DFT results

crystal  symmetry  case  functional  remark  result
Ga$_{2}$Al$_{4}$P$_{3}$As$_{3}$  Pmm2  -  r2SCANh  -  theoretical largest gap near E$_{F}$ 2.103 eV; theoretical highest occupied to lowest unoccupied eigenvalue gap 2.103 eV
TaAu$_{5}$  P4/mmm  neutral Ta vacancy defect (Vac$_{\mathrm{Ta}}$), gold-rich, 24 atoms/cell  r2SCAN+SOC  doubtful: it includes the strain energy of another functional's geometry  defect formation enthalpy ΔH$_{f}$ 1.1 eV
K$_{2}$NaCrH$_{6}$(110) surface  Fm-3m  8.5 Å thick layer  PBEsol  -  largest on-site spin moment 2.872 μ_B
Mg$_{5}$Zr$_{4}$  I4/mmm  -  r²SCAN  -  cell volume per atom 23 Å³/atom